Calculated properties

Si dangling bond (backed by two N and one O) with added S near the interface of SiO2 on Si3N4, within non-crystalline Si<sub>3</sub>N<sub>4</sub>, 0.7 Å from interface no. 2 | HISS (remark: one site in one model; the site was built around H, so may be tight; a lower structure may be missing; not checked against measurements) | passivation reaction energy (negative if exothermic) exchanging atoms with orthorhombic S8 (Fermi level at mid-gap of amorphous Si3N4): -0.70 eV | passivation reaction energy (negative if exothermic) from H2S, releasing H2 (Fermi level at mid-gap of amorphous Si3N4): -0.20 eV